Simulation summary

tetragonal Mg2NiIr3Sn4 (P-4m2) was studied in r²SCAN, where its PDOS(E_F) of nickel 3d orbitals per eV per atom of Ni equals 0.32, its PDOS(E_F) of iridium 5d orbitals per eV per atom of Ir equals 0.49, its PDOS(E_F) of tin 5s orbitals per eV per atom of Sn equals 0.052 and its PDOS(E_F) of tin 5p orbitals per eV per atom of Sn equals 0.36.

Within r²SCAN, Hf3Ti3NiSb2 (P-62m) is found to have a PDOS(E_F) of hafnium 5d orbitals per eV per atom of Hf of 0.73, a PDOS(E_F) of titanium 3d orbitals per eV per atom of Ti of 0.93, a PDOS(E_F) of nickel 3d orbitals per eV per atom of Ni of 0.50, a PDOS(E_F) of antimony 5s orbitals per eV per atom of Sb of 0.007 and a PDOS(E_F) of antimony 5p orbitals per eV per atom of Sb of 0.050.

Within r²SCAN, Ti5Cr (Cmmm) is found to have a PDOS(E_F) of titanium 3d orbitals per eV per atom of Ti of 0.70 and a PDOS(E_F) of chromium 3d orbitals per eV per atom of Cr of 0.23.

Within r²SCAN, orthorhombic CaAu5In2 (Immm) is found to have a PDOS(E_F) of calcium 3d orbitals per eV per atom of Ca of 0.25, a PDOS(E_F) of gold 5d orbitals per eV per atom of Au of 0.065, a PDOS(E_F) of indium 5s orbitals per eV per atom of In of 0.13 and a PDOS(E_F) of indium 5p orbitals per eV per atom of In of 0.39.

Within r²SCAN, tetragonal Zr2TaRh (P4/mmm) is found to have a PDOS(E_F) of zirconium 4d orbitals per eV per atom of Zr of 0.66, a PDOS(E_F) of tantalum 5d orbitals per eV per atom of Ta of 0.88 and a PDOS(E_F) of rhodium 4d orbitals per eV per atom of Rh of 0.40.

tetragonal NiIr4CuGa2 (P4/mmm) was studied in r²SCAN, where its PDOS(E_F) of nickel 3d orbitals per eV per atom of Ni equals 0.53, its PDOS(E_F) of iridium 5d orbitals per eV per atom of Ir equals 0.57, its PDOS(E_F) of copper 3d orbitals per eV per atom of Cu equals 0.42, its PDOS(E_F) of gallium 4s orbitals per eV per atom of Ga equals 0.020 and its PDOS(E_F) of gallium 4p orbitals per eV per atom of Ga equals 0.098.

Within r2SCAN+rVV10, monoclinic Rb3Ce2ZrS6 (C2/m) is found to have a PDOS(E_F) of cerium 5d orbitals per eV per atom of Ce of 0.28, a PDOS(E_F) of cerium 4f orbitals per eV per atom of Ce of 0.26, a PDOS(E_F) of zirconium 4d orbitals per eV per atom of Zr of 1.65 and a PDOS(E_F) of sulfur 3p orbitals per eV per atom of S of 0.046.

tetragonal AgIn4Ga (I4/mcm) was studied in r²SCAN, where its PDOS(E_F) of silver 4d orbitals per eV per atom of Ag equals 0.059, its PDOS(E_F) of indium 5s orbitals per eV per atom of In equals 0.14, its PDOS(E_F) of indium 5p orbitals per eV per atom of In equals 0.28, its PDOS(E_F) of gallium 4s orbitals per eV per atom of Ga equals 0.11 and its PDOS(E_F) of gallium 4p orbitals per eV per atom of Ga equals 0.25.